tetragonal Mn4Fe3CoAl4 (space group I4mm)
functional: PBEsol
E_mix (ref. MnFeAl and MnCoAl, both P4/nmm): -10.46 meV per atom
Poisson's ratio (Hill): 0.248
longitudinal wave speed c_L in a polycrystal: 7.169 km/s
transverse sound velocity v_t of the polycrystalline aggregate: 4.151 km/s
Debye characteristic temperature from elastic data: 609.9 K

Mn4FeCo3Al4 (space group I4mm)
functional: PBEsol
E_mix (ref. MnFeAl and MnCoAl, both P4/nmm): -17.50 meV per atom
Poisson's ratio (Hill): 0.255
longitudinal wave speed c_L in a polycrystal: 7.229 km/s
transverse sound velocity v_t of the polycrystalline aggregate: 4.146 km/s
Debye characteristic temperature from elastic data: 611.2 K